Calculated properties

Within WC, GaAl2Mn in P6_3/mmc, no. 194 (parallel spin configuration) is found to have a density of states within about 0.4 eV of the Fermi energy of 0.722 states/eV per atom, a spin polarisation in the vicinity of the Fermi level of -60.60 % and a largest single-site spin moment (m_max) of 1.220 μB. Ni3Fe8Mn in Pmmm, no. 47 was studied in HSE06, where its density of states within about 0.4 eV of the Fermi energy equals 0.275 states/eV per atom, its spin polarisation in the vicinity of the Fermi level equals -11.94 % and its largest single-site spin moment (m_max) equals 4.016 μB.